First-principles data

* Ti7Nb3Ga3Sb3 (P-62m), neutral Ti vacancy (15-fold site), 32-atom cell, from the pure elements: r²SCAN+SOC (remark: doubtful: it includes the strain energy of another functional's geometry) defect formation energy 1.6 eV
* Hf₃Se₄Te₂ (P3m1), neutral vacancy on the selenium sublattice (site 3 of 4), 36-atom supercell, elemental reference states: rVV10 defect formation energy 3.9 eV
* Zr₆GaBi₂ (P-62m), neutral vacancy on the bismuth sublattice, 27-atom supercell, elemental reference states: r²SCAN+SOC (remark: doubtful: it includes the strain energy of another functional's geometry) defect formation energy 4.0 eV
* Cr₂Ir₃B₅ (Imm2), neutral iridium on the chromium site, 50-atom supercell, elemental reference states: SevenNet-0 (machine-learned potential) defect formation energy 1.0 eV
* BaCa3Pd (Pm-3m), neutral Ca vacancy, 35-atom cell, from the pure elements: PET-OMat-S (machine-learned potential) defect formation energy 1.1 eV
* LaNiO₆At (P312), neutral interstitial astatine, 27-atom supercell, elemental reference states: r²SCAN+rVV10 defect formation energy 4.3 eV
* Sc2ZrAl6 (P6/mmm), neutral Al-on-Zr antisite, 54-atom cell, from the pure elements: r²SCAN+D3(BJ) defect formation energy 1.8 eV
* Zr₃Co₈Ni (Cm), neutral vacancy on the zirconium sublattice (next to 12 Co and 4 Zr), 36-atom supercell, elemental reference states: DFT (r2SCAN) defect formation energy 2.1 eV
* YAu₈Al₄ (C2/m), neutral interstitial hydrogen, 26-atom supercell, elemental reference states: DFT (PBEsol) defect formation energy 0.7 eV
* Cu2ZnSiSe2Te2 (Fmm2), neutral Te-on-Si antisite, 32-atom cell, from the pure elements: DFT (PBEsol) defect formation energy 1.7 eV
* Ti₂TaRu₆Al₃ (P-3m1), neutral vacancy on the ruthenium sublattice (next to 4 Al and 4 Ti), 36-atom supercell, elemental reference states: AM05 (remark: doubtful: it includes the strain energy of another functional's geometry) defect formation energy 2.7 eV
* Ti3GeN (Cmcm), neutral C interstitial, 30-atom cell, from the pure elements: optPBE-vdW (remark: doubtful: it includes the strain energy of another functional's geometry) defect formation energy 1.7 eV
* Sr₃ZnN (Pm-3m), neutral vacancy on the zinc sublattice, 35-atom supercell, elemental reference states: r²SCAN+SOC defect formation energy 0.4 eV
* NiC₂N₂S₂ (C2/m), neutral nitrogen on the sulfur site, 42-atom supercell, elemental reference states: rVV10 defect formation energy 1.7 eV
* Cs₃OsO₄ (I4/mmm), neutral vacancy on the cesium sublattice (8-fold site), 32-atom supercell, elemental reference states: MACE-MPA-0 (machine-learned potential) defect formation energy 1.3 eV
* PtSe₂Br₂, neutral selenium on the bromine site in a sheet, 20-atom supercell, elemental reference states: MACE-MPA-0+D3(BJ) (machine-learned potential) defect formation energy 1.2 eV